Within PET-OMAD-S (machine-learned potential), Ba4Ga (space group I4/m) is found to have an elastic constant C44 of 10.19 GPa, a Poisson's ratio (Hill average) of 0.199, a longitudinal speed of sound in a polycrystal of 2.203 km/s, a transverse speed of sound in a polycrystal of 1.350 km/s and an elastic Debye temperature of 123.3 K.

Within DFT-PBEsol, FrCrTe2 (space group R-3m) is found to have an elastic constant C44 of 23.01 GPa, a largest spin moment on one atom of 3.171 μB, a Poisson's ratio (Hill average) of 0.256, a longitudinal speed of sound in a polycrystal of 3.057 km/s, a transverse speed of sound in a polycrystal of 1.751 km/s and an elastic Debye temperature of 182.9 K.

Within PET-OMat-S (machine-learned potential), Co4LiIn3 (space group P4/mmm) is found to have an elastic constant C44 of 58.17 GPa, a Poisson's ratio (Hill average) of 0.345, a longitudinal speed of sound in a polycrystal of 4.271 km/s, a transverse speed of sound in a polycrystal of 2.078 km/s and an elastic Debye temperature of 285.9 K.

Within HISS, ordered Mg0.25Zn0.75Se (space group P-43m) is found to have an elastic constant C44 of 36.97 GPa, a Poisson's ratio (Hill average) of 0.312, a longitudinal speed of sound in a polycrystal of 4.576 km/s, a transverse speed of sound in a polycrystal of 2.391 km/s and an elastic Debye temperature of 277.9 K.

ordered CdAuAs0.5Sb0.5 (space group P3m1) was studied in MACE-MPA-0 (machine-learned potential), where its elastic constant C44 equals 13.65 GPa and its Poisson's ratio (Hill average) equals 0.449.

Sn2SeO5 (space group P-42_1c) was studied in SevenNet-0 (machine-learned potential), where its elastic constant C44 equals 11.44 GPa, its Poisson's ratio (Hill average) equals 0.243, its longitudinal speed of sound in a polycrystal equals 2.516 km/s, its transverse speed of sound in a polycrystal equals 1.467 km/s and its elastic Debye temperature equals 181.3 K.

AgHf2N3 (space group P-3m1) (on the lattice of NaHf2N3) was studied in DFT-PBEsol, where its elastic constant C44 equals -56.11 GPa.

LaPdAs (space group I41md) was studied in DFT-HSE06, where its elastic constant C44 equals 30.59 GPa, its Poisson's ratio (Hill average) equals 0.332, its longitudinal speed of sound in a polycrystal equals 4.388 km/s, its transverse speed of sound in a polycrystal equals 2.202 km/s and its elastic Debye temperature equals 260.0 K.

Mo2RuCo3 (space group R-3m) was studied in PET-OMat-S (machine-learned potential), where its elastic constant C44 equals 116.4 GPa, its Poisson's ratio (Hill average) equals 0.284, its longitudinal speed of sound in a polycrystal equals 6.188 km/s, its transverse speed of sound in a polycrystal equals 3.400 km/s and its elastic Debye temperature equals 483.1 K.

Within EAM (force field), Ta4W2Mo3 (space group P-3m1) is found to have an elastic constant C44 of 93.91 GPa, a Poisson's ratio (Hill average) of 0.312, a longitudinal speed of sound in a polycrystal of 4.889 km/s, a transverse speed of sound in a polycrystal of 2.555 km/s and an elastic Debye temperature of 333.3 K.

Nb7Si (space group I4/mmm) was studied in MACE-MPA-0 (machine-learned potential), where its elastic constant C44 equals 24.18 GPa, its Poisson's ratio (Hill average) equals 0.423, its longitudinal speed of sound in a polycrystal equals 5.362 km/s, its transverse speed of sound in a polycrystal equals 1.956 km/s and its elastic Debye temperature equals 255.3 K.

Ga2Al4AsBi5 (space group P3m1) (on the lattice of Ga2Al4AsSb5) was studied in DFT-PBEsol, where its elastic constant C44 equals 20.34 GPa, its Poisson's ratio (Hill average) equals 0.343, its longitudinal speed of sound in a polycrystal equals 3.733 km/s, its transverse speed of sound in a polycrystal equals 1.826 km/s and its elastic Debye temperature equals 201.1 K.

Within PET-OMat-S (machine-learned potential), ordered W1.5Mo0.5CuRu5 (space group P4/mmm) is found to have an elastic constant C44 of 168.8 GPa, a Poisson's ratio (Hill average) of 0.298, a longitudinal speed of sound in a polycrystal of 5.791 km/s, a transverse speed of sound in a polycrystal of 3.106 km/s and an elastic Debye temperature of 427.0 K.

Zr4VGe3 (space group I4/mcm) was studied in PET-OMat-S (machine-learned potential), where its elastic constant C44 equals 31.24 GPa, its Poisson's ratio (Hill average) equals 0.312, its longitudinal speed of sound in a polycrystal equals 5.255 km/s, its transverse speed of sound in a polycrystal equals 2.745 km/s and its elastic Debye temperature equals 346.1 K.

Within DFT-PBEsol, ordered Ga0.75Al0.25Sb0.25As0.75 (space group P3m1) is found to have an elastic constant C44 of 30.11 GPa, a Poisson's ratio (Hill average) of 0.261, a Vickers hardness (empirical estimate) of 5.485 GPa, a longitudinal speed of sound in a polycrystal of 4.740 km/s, a transverse speed of sound in a polycrystal of 2.695 km/s and an elastic Debye temperature of 308.4 K.

NbW4Mo5 (space group P4/mmm) was studied in DFT-r2SCAN, where its elastic constant C44 equals 115.4 GPa, its Poisson's ratio (Hill average) equals 0.292, its longitudinal speed of sound in a polycrystal equals 5.826 km/s, its transverse speed of sound in a polycrystal equals 3.157 km/s and its elastic Debye temperature equals 416.9 K.

ordered HgS0.75Se0.25 (space group P3m1) was studied in Stillinger-Weber (force field), where its elastic constant C44 equals 20.44 GPa, its Poisson's ratio (Hill average) equals 0.341, its longitudinal speed of sound in a polycrystal equals 3.461 km/s, its transverse speed of sound in a polycrystal equals 1.699 km/s and its elastic Debye temperature equals 192.2 K.

BaFeSO6 (space group P312) was studied in DFT-PBEsol, where its elastic constant C44 equals 41.53 GPa, its largest spin moment on one atom equals 1.658 μB, its Poisson's ratio (Hill average) equals 0.309, its longitudinal speed of sound in a polycrystal equals 6.433 km/s, its transverse speed of sound in a polycrystal equals 3.384 km/s and its elastic Debye temperature equals 486.6 K.

Within MACE-MPA-0 (machine-learned potential), LaCoSn (space group P4/nmm) is found to have an elastic constant C44 of 14.79 GPa and a Poisson's ratio (Hill average) of 0.303.

Fe3NiSi4 (space group R3) was studied in SevenNet-l3i5 (machine-learned potential), where its elastic constant C44 equals 61.16 GPa, its Poisson's ratio (Hill average) equals 0.359, its longitudinal speed of sound in a polycrystal equals 6.968 km/s, its transverse speed of sound in a polycrystal equals 3.270 km/s and its elastic Debye temperature equals 491.4 K.

ScCo2Al5 (space group I4/mmm) was studied in PET-OMat-S (machine-learned potential), where its elastic constant C44 equals 84.09 GPa, its Poisson's ratio (Hill average) equals 0.207, its longitudinal speed of sound in a polycrystal equals 7.056 km/s, its transverse speed of sound in a polycrystal equals 4.291 km/s and its elastic Debye temperature equals 577.9 K.

Ag2PtCu4Al3 (space group P3m1) was studied in MACE-MPA-0 (machine-learned potential), where its elastic constant C44 equals 1.64 GPa and its Poisson's ratio (Hill average) equals 0.448.

Within SevenNet-l3i5 (machine-learned potential), Ce2NOCl (space group P3m1) is found to have an elastic constant C44 of 28.54 GPa, a Poisson's ratio (Hill average) of 0.315, a longitudinal speed of sound in a polycrystal of 4.420 km/s, a transverse speed of sound in a polycrystal of 2.297 km/s and an elastic Debye temperature of 283.8 K.

La2NiCuGe2 (space group P-6m2) was studied in MACE-MPA-0 (machine-learned potential), where its elastic constant C44 equals 24.71 GPa, its Poisson's ratio (Hill average) equals 0.331, its longitudinal speed of sound in a polycrystal equals 3.812 km/s, its transverse speed of sound in a polycrystal equals 1.918 km/s and its elastic Debye temperature equals 228.4 K.

Ti2W2Cu3 (space group P3m1) was studied in PET-MAD-S 1.6 (machine-learned potential), where its elastic constant C44 equals 65.00 GPa, its Poisson's ratio (Hill average) equals 0.287, its longitudinal speed of sound in a polycrystal equals 4.961 km/s, its transverse speed of sound in a polycrystal equals 2.712 km/s and its elastic Debye temperature equals 373.8 K.

Mg4Nb2O9 (space group P6_3/m) was studied in SevenNet-l3i5 (machine-learned potential), where its elastic constant C44 equals 44.08 GPa, its Poisson's ratio (Hill average) equals 0.290, its longitudinal speed of sound in a polycrystal equals 6.896 km/s, its transverse speed of sound in a polycrystal equals 3.752 km/s and its elastic Debye temperature equals 552.1 K.

rubidium hexafluorouranate(IV) (space group P-62m) was studied in SevenNet-0 (machine-learned potential), where its elastic constant C44 equals 12.23 GPa, its Poisson's ratio (Hill average) equals 0.323, its longitudinal speed of sound in a polycrystal equals 3.454 km/s, its transverse speed of sound in a polycrystal equals 1.765 km/s and its elastic Debye temperature equals 226.6 K.

In3Ga3Sb2As4 (space group P3m1) was studied in vdW-DF2, where its elastic constant C44 equals 17.33 GPa, its Poisson's ratio (Hill average) equals 0.265, its Vickers hardness (empirical estimate) equals 2.960 GPa, its longitudinal speed of sound in a polycrystal equals 3.585 km/s, its transverse speed of sound in a polycrystal equals 2.026 km/s and its elastic Debye temperature equals 211.8 K.

Within DFT-PBEsol, ordered Mg0.25Zn0.75S (space group P-43m) is found to have an elastic constant C44 of 40.07 GPa, a Poisson's ratio (Hill average) of 0.326, a longitudinal speed of sound in a polycrystal of 5.538 km/s, a transverse speed of sound in a polycrystal of 2.815 km/s and an elastic Debye temperature of 345.9 K.

Within DFT-PBEsol, TiPt2Al (space group P4/mmm) (remark: doubtful: differences from other cells or methods may come from unequal k-meshes, smearings or other settings) is found to have an elastic constant C44 of 116.2 GPa.

PdPt4Ni3 (space group I4/mmm) was studied in EAM (force field), where its elastic constant C44 equals 87.50 GPa, its Poisson's ratio (Hill average) equals 0.379, its longitudinal speed of sound in a polycrystal equals 4.316 km/s, its transverse speed of sound in a polycrystal equals 1.908 km/s and its elastic Debye temperature equals 271.2 K.

ZrMo6P4 (space group P-6m2) was studied in SevenNet-0 (machine-learned potential), where its elastic constant C44 equals 48.35 GPa, its Poisson's ratio (Hill average) equals 0.412, its longitudinal speed of sound in a polycrystal equals 5.933 km/s, its transverse speed of sound in a polycrystal equals 2.290 km/s and its elastic Debye temperature equals 312.9 K.